DFT results

[at 0 K, r2SCAN] CdAlSbTe (space group #160): max. clamped EO coefficient rij = 4.07 pm/V, maximum clamped n³r/ε (ε along the applied field) = 9.75 pm/V, n³r^S in the optimum orientation = 112.6 pm/V